First-principles data

Task: estimate the r2SCAN result for TbAl2Ge2 (P-3m1).
Answer: median phonon energy weighted by contribution to the resistivity at 77 K 11 meV